First-principles data

gas-phase dissociative ionization e⁻ + SbH2(NMe2) → SbH2⁺ + NMe2 + 2 e⁻ by CCSD(T)//ωB97X-D3(BJ) (remark: not checked against measurements) -> reaction threshold energy from thermochemistry at 0 K 10.67 eV
gas-phase dissociative ionization e⁻ + SiH2(NMe3) → SiH(NMe3) + H⁺ + 2 e⁻ by r²SCAN-D4//ωB97X-D3(BJ) (remark: not checked against measurements) -> reaction threshold energy from thermochemistry at 0 K 16.78 eV
gas-phase dissociative electron attachment e⁻ + SiCl2(NHMe2) → SiCl2⁻ + HNMe2 by CCSD(T)//ωB97X-D3(BJ) (remark: not checked against measurements) -> reaction threshold energy from thermochemistry at 0 K 0.06 eV
gas-phase dissociative electron attachment e⁻ + SiHMe2Cl → SiMe2Cl + H⁻ by CCSD(T)//ωB97X-D3(BJ) (remark: not checked against measurements) -> reaction threshold energy from thermochemistry at 0 K 3.26 eV
gas-phase negative ion formation via e⁻ + ZrClBr₃ → ZrBr₃⁻ + Cl by r²SCAN-D4//ωB97X-D3(BJ) (remark: not checked against measurements; a ground state's spin is unsure) -> reaction threshold energy from thermochemistry at 0 K 3.45 eV
gas-phase dissociative electron attachment e⁻ + VCp → V⁻ + Cp by B2GP-PLYP-D3(BJ)//ωB97X-D3(BJ) (remark: not checked against measurements) -> reaction threshold energy from thermochemistry at 0 K 3.17 eV
gas-phase ion-pair formation e⁻ + AsHMe → AsH⁻ + CH3⁺ + e⁻ by r²SCAN-D4//ωB97X-D3(BJ) (remark: not checked against measurements) -> reaction threshold energy from thermochemistry at 0 K 11.47 eV
the gas-phase ion-pair formation e⁻ + InMeI → InI⁺ + CH3⁻ + e⁻ by ωB97M-V//ωB97X-D3(BJ) (remark: not checked against measurements) -> reaction threshold energy from thermochemistry at 0 K 9.39 eV
dissociative (e,2e) reaction of gas-phase WOCl₄(C₂H₄) leading to neutral WOCl₃(C₂H₄) and the Cl⁺ ion by B2GP-PLYP-D3(BJ)//ωB97X-D3(BJ) (remark: not checked against measurements) -> reaction threshold energy from thermochemistry at 0 K 15.70 eV
gas-phase ion-pair formation e⁻ + RuMe(CO) → RuMe⁻ + CO⁺ + e⁻ by PBE0-D3(BJ)//ωB97X-D3(BJ) (remark: not checked against measurements) -> reaction threshold energy from thermochemistry at 0 K 15.50 eV
the gas-phase dissociative electron attachment e⁻ + GaCl2(SMe) → GaCl2 + SMe⁻ by PBE0-D3(BJ)//ωB97X-D3(BJ) (remark: not checked against measurements) -> reaction threshold energy from thermochemistry at 0 K 1.50 eV
gas-phase dissociative ionization e⁻ + HfCp2(NH2) → HfCp(NH2)⁺ + Cp + 2 e⁻ by ωB97M-V//ωB97X-D3(BJ) (remark: not checked against measurements) -> reaction threshold energy from thermochemistry at 0 K 10.63 eV
gas-phase dissociative ionization e⁻ + Ti(NH2)2(NMe2) → Ti(NH2)2⁺ + NMe2 + 2 e⁻ by PBE0-D3(BJ)//ωB97X-D3(BJ) (remark: not checked against measurements) -> reaction threshold energy from thermochemistry at 0 K 9.83 eV
the gas-phase dissociative electron attachment e⁻ + CoCl(CO)3 → Co(CO)3 + Cl⁻ by r²SCAN-D4//ωB97X-D3(BJ) (remark: not checked against measurements; a ground state's spin is unsure) -> reaction threshold energy from thermochemistry at 0 K -0.20 eV
the gas-phase dissociative electron attachment e⁻ + CoO(OH)2 → CoO(OH) + OH⁻ by B2GP-PLYP-D3(BJ)//ωB97X-D3(BJ) (remark: not checked against measurements; the double hybrid and the other functionals disagree) -> reaction threshold energy from thermochemistry at 0 K -0.41 eV
dissociative electron capture by CI yielding C⁻ + I in the gas phase by PBE0-D3(BJ)//ωB97X-D3(BJ) (remark: not checked against measurements) -> reaction threshold energy from thermochemistry at 0 K 1.46 eV
gas-phase electron–BFBr collision process yielding the BF⁺ fragment ion, a neutral Br atom and 2 free electrons by r²SCAN-D4//ωB97X-D3(BJ) (remark: not checked against measurements) -> reaction threshold energy from thermochemistry at 0 K 13.25 eV
gas-phase electron-impact ion-pair formation e⁻ + (GaF₃)2 → GaF₃⁺ + GaF₃⁻ + e⁻ by PBE0-D3(BJ)//ωB97X-D3(BJ) (remark: not checked against measurements) -> reaction threshold energy from thermochemistry at 0 K 13.46 eV
dissociative (e,2e) reaction of gas-phase BH₂(CF₃) leading to neutral BH(CF₃) and the H⁺ ion by B2GP-PLYP-D3(BJ)//ωB97X-D3(BJ) (remark: not checked against measurements) -> reaction threshold energy from thermochemistry at 0 K 18.07 eV
gas-phase ion-pair formation e⁻ + Cu(NMe2)2 → Cu(NMe2)⁺ + NMe2⁻ + e⁻ by r²SCAN-D4//ωB97X-D3(BJ) (remark: not checked against measurements; a structure keeps a stray imaginary mode) -> reaction threshold energy from thermochemistry at 0 K 9.35 eV
polar dissociation of an isolated SO₂Br₂ molecule by electron impact to isomerized SO₂Br⁺ and Br⁻ by B2GP-PLYP-D3(BJ)//ωB97X-D3(BJ) (remark: not checked against measurements) -> reaction threshold energy from thermochemistry at 0 K 8.27 eV
gas-phase ion-pair formation e⁻ + GeMe3(OSiH3) → GeMe3⁺ + SiH3O⁻ + e⁻ by PBE0-D3(BJ)//ωB97X-D3(BJ) (remark: not checked against measurements) -> reaction threshold energy from thermochemistry at 0 K 7.85 eV
gas-phase ion-pair formation e⁻ + GeMe(OH)2 → Ge(OH)2⁺ + CH3⁻ + e⁻ by r²SCAN-D4//ωB97X-D3(BJ) (remark: not checked against measurements) -> reaction threshold energy from thermochemistry at 0 K 10.63 eV
dissociative (e,2e) reaction of gas-phase AuCl(NH₃) leading to neutral Au(NH₃) and the Cl⁺ ion by CCSD(T)//ωB97X-D3(BJ) (remark: not checked against measurements) -> reaction threshold energy from thermochemistry at 0 K 17.26 eV
gas-phase electron-impact dissociative ionization RhF(CO)₂ + e⁻ → CO⁺ + RhF(CO) + 2e⁻ by ωB97M-V//ωB97X-D3(BJ) (remark: not checked against measurements; a ground state's spin is unsure) -> reaction threshold energy from thermochemistry at 0 K 15.86 eV
gas-phase negative ion formation via e⁻ + SiF₃(OCH₂CF₃) → SiF₂(OCH₂CF₃)⁻ + F by PBE0-D3(BJ)//ωB97X-D3(BJ) (remark: not checked against measurements) -> reaction threshold energy from thermochemistry at 0 K 4.32 eV
the gas-phase dissociative ionization e⁻ + AlH2Br → AlHBr⁺ + H + 2 e⁻ by PBE0-D3(BJ)//ωB97X-D3(BJ) (remark: not checked against measurements) -> reaction threshold energy from thermochemistry at 0 K 10.73 eV
gas-phase dissociative electron attachment e⁻ + Hf(NMe2)3(OH) → Hf(NMe2)3 + OH⁻ by B2GP-PLYP-D3(BJ)//ωB97X-D3(BJ) (remark: not checked against measurements) -> reaction threshold energy from thermochemistry at 0 K 4.08 eV
neutral loss of NH₂ on electron ionization of gaseous GaF₂(NH₂) (products: GaF₂⁺ + NH₂ + 2 e⁻) by r²SCAN-D4//ωB97X-D3(BJ) (remark: not checked against measurements) -> reaction threshold energy from thermochemistry at 0 K 12.86 eV
gas-phase dissociative ionization e⁻ + InMe2(SH) → InMe(SH) + CH3⁺ + 2 e⁻ by CCSD(T)//ωB97X-D3(BJ) (remark: not checked against measurements) -> reaction threshold energy from thermochemistry at 0 K 12.49 eV
gas-phase ion-pair formation e⁻ + SiCpCl3 → SiCl3⁻ + Cp⁺ + e⁻ by B2GP-PLYP-D3(BJ)//ωB97X-D3(BJ) (remark: not checked against measurements) -> reaction threshold energy from thermochemistry at 0 K 8.58 eV
gas-phase ion-pair formation e⁻ + AlMe2(O2CH) → AlMe(O2CH)⁺ + CH3⁻ + e⁻ by ωB97M-V//ωB97X-D3(BJ) (remark: not checked against measurements) -> reaction threshold energy from thermochemistry at 0 K 9.92 eV